First-principles data

DFT (r2SCAN) run on tetragonal GaTi5Sb2 (space group I4/mcm, tetragonal) finished: bulk modulus = 128 GPa
DFT (r2SCAN) run on monoclinic AlV3 (space group P21/m, monoclinic) finished: mean V Bader volume = 13.5 Å^3, mean Al Bader volume = 15.1 Å^3
DFT (r2SCAN) run on monoclinic Ta5ScC4 (space group C2/m, monoclinic) finished: CIELAB lightness = 76, redness (a*) = -1, b* (CIELAB color) = 5, C* (CIELAB color) = 5
r²SCAN+rVV10 run on monoclinic BiNa4H (space group C2/m, monoclinic) finished: density-of-states mass of conduction electrons = 0.49 m_e, Nc at 300 K = 8.7e+18 cm⁻³, CB1–CB2 separation = 0.73 eV, effective mass of a hole (m*h) = 0.69 m_e, valence-band density-of-states effective mass = 1.4 m_e, effective valence band density of states (300 K) = 3.9e+19 cm⁻³